Simulation summary

## O vacancy near the amorphous SiO$_2$/β-Ga$_2$O$_3$($\bar{2}$01) interface, depth 1.0 Å in β-Ga$_2$O$_3$ (from interface 1)
TASK results
remark: one site in one model; a metastable level in HSE06; the same calculation in HSE06 missed its lab check
(+1/0) charge transition level above the VBM of β-Ga$_2$O$_3$: 1.53 eV

## W on Ga's site with added H near the interface of amorphous Al2O3 on β-Ga2O3(-201), depth 0.3 Å in β-Ga$_2$O$_3$ (from interface 1)
HSE06 results
remark: one site in one model; one charge is only metastable; includes a wider rearrangement of the stack; its depth differs with its charge; not checked against measurements
(0/-2) charge transition level above the VBM of β-Ga$_2$O$_3$: 4.52 eV
(-2/-3) charge transition level above the VBM of β-Ga$_2$O$_3$: 4.53 eV